Simulation summary

DFT (PBEsol) gives BaCa2Ti3O9 (space group Cmmm) an enthalpy of formation of -3.21 eV per atom.

DFT (PBEsol) gives KScZr2O6 (space group Amm2) an enthalpy of formation of -3.13 eV per atom.